1. amorphous SiO2 with 4.1 OH per nm², reaction [C7H18NO2Si]* + Ru(tmm)(CO)3 → [C7H18NO2Si]Ru(tmm)(CO)2* + CO (Ru(tmm)(CO)3 = tricarbonyl(trimethylenemethane)ruthenium) at a full inhibitor layer of (3-aminopropyl)triethoxysilane (bound by APTES + H* → SiC7H18NO2* + C2H6O; 1.4 per nm²), less one molecule per cell,, 1.45 nm² cell, gas at 10 Pa: transition-state theory on optB88-vdW//r2SCAN+rVV10 (remark: not checked against measurements; an unconfirmed saddle; one patch of a glass that a learned potential made; the slab has a lower form; with estimated vibrations) log k (base 10, k in s⁻¹) for the surface reaction from the adsorbed state at 250 °C -9.6